DFT results

antimony at the coincidence-lattice interface of molybdenum (110) with the aluminum-terminated (0001) face of α-phase Al2O3, A = 0.77 nm² per solute, coincidence lattice of 11:4 surface meshes, azimuthal rotation 7.1°, Al2O3 strained by 2.4% and -3.9% | PBEsol (remark: the same calculation in r2SCAN missed its lab check; an idealized interface, with no sites tried inside the Al2O3; the cell's two interfaces act on each other across the thin layer) | ΔW_sep per solute atom (Rice-Wang), solute on the Mo fracture surface, negative for embrittlement -2.44 eV
V solute at the (10-12)[1-210] symmetrical tilt grain boundary in hcp Ru, 0.69 nm² per solute atom | RPBE (remark: only its sign in r2SCAN was checked against measurements) | free-surface minus interface segregation energy per solute atom (Rice-Wang, negative = embrittling), with the solute at its as-cleaved surface site 0.28 eV
interstitial F at the coincidence interface of Al3Sc(111) with Si-terminated 3C-SiC(111), A = 1.16 nm² per solute, coincidence lattice of 4:13 surface meshes, azimuthal rotation 13.9°, SiC strained by 4.1% and 4.1% | r2SCAN (remark: this method missed its lab check; an idealized interface, with no sites tried inside the SiC; the conductor would break within itself first; includes a transfer of charge that parted faces wouldn't have) | Rice-Wang strengthening energy per solute atom (positive = strengthening, negative = embrittling), solute remaining on the SiC surface -2.53 eV | ΔW_sep/A, solute on the SiC fracture surface -0.35 J/m²
sigma-5 (310)[001] symmetric tilt grain boundary in fcc Cu with Nb impurity, 0.81 nm² per solute atom | PBEsol (remark: only its sign in r2SCAN was checked against measurements) | free-surface minus interface segregation energy per solute atom (Rice-Wang, negative = embrittling), with the most stable site on either fracture surface 0.83 eV
S at the Σ11 (113)[1-10] symmetric tilt grain boundary in fcc Au, one solute atom per 0.71 nm² | PBEsol (remark: only its sign in r2SCAN was checked against measurements) | free-surface minus interface segregation energy per solute atom (Rice-Wang, negative = embrittling), with the solute at its as-cleaved surface site -1.47 eV
titanium substituted for nickel at the Σ11 (113)[1-10] symmetrical tilt grain boundary in fluorite-structured NiSi2, 0.72 nm² per solute atom | RPBE (remark: not checked against measurements; the cut leaves faces that lie above the crystal's plain ones) | free-surface minus interface segregation energy per solute atom (Rice-Wang, negative = embrittling), with the most stable site on either fracture surface -0.35 eV
Ca at the Σ7 [-111] symmetric tilt boundary with a (321) boundary plane in bcc Mo, 0.93 nm² per solute atom | RPBE (remark: only its sign in r2SCAN was checked against measurements) | free-surface minus interface segregation energy per solute atom (Rice-Wang, negative = embrittling), with the solute at its as-cleaved surface site -1.47 eV
Ti substituted on the Co sublattice at the Si-terminated CoSi2(111) ‖ Ru(0001) coincidence interface, solute coverage 1 atom per 0.86 nm², 7:13 coincidence cell, 5.2° rotation, Ru strained 2% and 2% | RPBE (remark: the same calculation in r2SCAN missed its lab check; an idealized interface, with no sites tried inside the Ru; the conductor would break within itself first) | Rice-Wang strengthening energy per solute atom (positive = strengthening, negative = embrittling), solute remaining on the CoSi2 surface 0.83 eV
Mn replacing Si at the coincidence heterointerface of the tetragonal polymorph of MoSi2, (110) face, and the Ti-terminated (111) face of TiN, A = 0.71 nm² per solute, coincidence lattice of 4:9 surface meshes, azimuthal rotation 0.1°, TiN strained by 0.9% and 0.6% | r2SCAN (remark: this method missed its lab check; an idealized interface, with no sites tried inside the TiN; the conductor would break within itself first) | Rice-Wang strengthening energy per solute atom (positive = strengthening, negative = embrittling), solute remaining on the MoSi2 surface -0.96 eV | ΔW_sep/A, solute on the MoSi2 fracture surface -0.22 J/m²
interstitial B at the coincidence interface of Si-terminated CoSi2(111) with N-terminated wurtzite AlN(000-1), one solute atom per 1.10 nm², matched at 9:13 surface cells, rotated by 13.9°, AlN strained by 0.7% and 0.7% | PBEsol (remark: the same calculation in r2SCAN missed its lab check; an idealized interface, with no sites tried inside the AlN; it's nearly two separate defects in one place; may depend strongly on the coverage; on the faces it's nearly two separate defects; the conductor would break within itself first; includes a transfer of charge that parted faces wouldn't have) | Rice-Wang strengthening energy per solute atom (positive = strengthening, negative = embrittling), solute remaining on the AlN surface -4.24 eV
substitutional P on an Si site at the coincidence interface between Pnma NiSi(010) and bilayer graphene, one solute per 1.13 nm² of interface, 4:21 surface-cell match, rotation angle 12.6°, graphene under 2.4% and 1% in-plane strain | RPBE+D4 (remark: the same calculation in r2SCAN missed its lab check; an idealized interface, with no sites tried inside the graphene) | Rice-Wang strengthening energy per solute atom (positive = strengthening, negative = embrittling), solute remaining on the NiSi surface 0.03 eV
Co substituting for Ni at the coincidence interface of NiAl(110) with Ta-terminated WC-type TaN(0001), A = 1.51 nm² per solute, coincidence lattice of 13:20 surface meshes, azimuthal rotation 16.1°, TaN strained by 1.5% and -0.6% | r2SCAN (remark: this method missed its lab check; an idealized interface, with no sites tried inside the TaN; the host has moments that may be an artifact; its electronic state is unsure; the conductor would break within itself first) | Rice-Wang strengthening energy per solute atom (positive = strengthening, negative = embrittling), solute remaining on the NiAl surface 0.15 eV | ΔW_sep/A, solute on the NiAl fracture surface 0.02 J/m²
W incorporated on an interfacial Sc lattice site in a commensurate Al3Sc(111)/Ti(0001) heterostructure, solute coverage 1 atom per 0.87 nm², 1:4 coincidence cell, 0° rotation, Ti strained -1.6% and -1.6% | r2SCAN (remark: this method missed its lab check; an idealized interface, with no sites tried inside the Ti; the conductor would break within itself first) | Rice-Wang strengthening energy per solute atom (positive = strengthening, negative = embrittling), solute remaining on the Al3Sc surface 0.07 eV | ΔW_sep/A, solute on the Al3Sc fracture surface 0.01 J/m²
Y at the coincidence interface between Cu(111) and bcc Ta(110), solute coverage 1 atom per 0.78 nm², 14:10 coincidence cell, 10.2° rotation, Ta strained 3.1% and -2.7% | r2SCAN (remark: this method missed its lab check; an idealized interface, with no sites tried inside the Ta; the conductor would break within itself first) | ΔW_sep per solute atom (Rice-Wang), solute on the Cu fracture surface, negative for embrittlement -1.19 eV | Δ(2γ_int), solute on the Cu fracture surface -0.25 J/m²
Sn segregant at the Ta-terminated Ir(111)/WC-type TaN(0001) coincidence interface, A = 1.02 nm² per solute, coincidence lattice of 16:13 surface meshes, azimuthal rotation 13.9°, TaN strained by 2.7% and 2.7% | RPBE (remark: the same calculation in r2SCAN missed its lab check; an idealized interface, with no sites tried inside the TaN; the conductor would break within itself first) | ΔW_sep per solute atom (Rice-Wang), solute on the Ir fracture surface, negative for embrittlement -1.75 eV
interfacial Sn at coincident Cu(001)/TiN(001), A = 0.83 nm² per solute, coincidence lattice of 13:9 surface meshes, azimuthal rotation 33.7°, TiN strained by 1.5% and 1.5% | PBEsol (remark: the same calculation in r2SCAN missed its lab check; an idealized interface, with no sites tried inside the TiN) | Rice-Wang strengthening energy per solute atom (positive = strengthening, negative = embrittling), solute remaining on the TiN surface 1.05 eV